DFT results

According to PET-OMat-S+D3(BJ) (machine-learned potential), Ir at the Co position in AuCoS2 (space group P6_3/mmc, #194) (1-in-8 replacement) has a substitutional energy of 0.5 eV.
At the PBEsol level, the neutral Hf vacancy (15-fold site) in Hf3Co (space group Cmcm, #63) (cobalt-rich, 24 atoms/cell) shows a formation energy of 2.8 eV.